LaMoO4 (lanthanum molybdenum oxide) (#141)
functional: DFT (PBEsol)
largest spin moment on one atom: 0.437 μB

rutile SnO2 (P42/mnm)
functional: LDA+U
computed widest gap near the Fermi level: 0.793 eV
computed gap between filled and empty levels: 0.793 eV
experiment: band gap 3.6 eV (bulk)